DFT results

Formula	Space group	Method	Result
MgMn2Fe2(PO4)4	Pm	HSE	largest magnitude of the magnetisation integrated over one Mn-centred atomic sphere 4.15 Bohr magnetons; largest magnitude of the magnetisation integrated over one Fe-centred atomic sphere 4.01 Bohr magnetons; largest magnitude of the magnetisation integrated over one O-centred atomic sphere 0.11 Bohr magnetons
Ag6SeF12	R-3	HSE	largest magnitude of the magnetisation integrated over one Ag-centred atomic sphere 0.22 Bohr magnetons
Ag2BiCl6	P42/mnm	HSE	largest magnitude of the magnetisation integrated over one Ag-centred atomic sphere 0.21 Bohr magnetons; largest magnitude of the magnetisation integrated over one Cl-centred atomic sphere 0.10 Bohr magnetons
Sr8MnFe7O24	Pm-3m	HSE	largest magnitude of the magnetisation integrated over one Fe-centred atomic sphere 3.63 Bohr magnetons; largest magnitude of the magnetisation integrated over one Mn-centred atomic sphere 2.87 Bohr magnetons
KCu2(SO4)2(OH)·H2O	Cm	HSE	largest magnitude of the magnetisation integrated over one Cu-centred atomic sphere 0.78 Bohr magnetons
Tl2CuSnS4	I-4	HSE	largest magnitude of the magnetisation integrated over one Cu-centred atomic sphere 0.45 Bohr magnetons
Cs2MnBr4Cl2	I4/mmm	HSE	largest magnitude of the magnetisation integrated over one Mn-centred atomic sphere 3.39 Bohr magnetons
LiCrV(P2O7)2	P1	HSE	largest magnitude of the magnetisation integrated over one Cr-centred atomic sphere 2.45 Bohr magnetons; largest magnitude of the magnetisation integrated over one V-centred atomic sphere 0.80 Bohr magnetons